First-principles data

- BaMnNiP2 (space group I-4m2, No. 119): r²SCAN elastic stiffness constant C11 135 GPa, elastic stiffness constant C12 21.9 GPa, elastic stiffness constant C13 49.4 GPa, elastic stiffness constant C33 101 GPa, elastic stiffness constant C44 39.8 GPa, elastic stiffness constant C66 39.4 GPa
- Hf4CoCu3 (space group Pmm2, No. 25): r²SCAN Hf 5d orbital occupancy per atom 3.2, centroid of the occupied Hf 5d PDOS (E_F = 0) -2.22 eV, Co 3d orbital occupancy per atom 7.8, centroid of the occupied Co 3d PDOS (E_F = 0) -2.12 eV, Cu 3d orbital occupancy per atom 9.6, centroid of the occupied Cu 3d PDOS (E_F = 0) -3.83 eV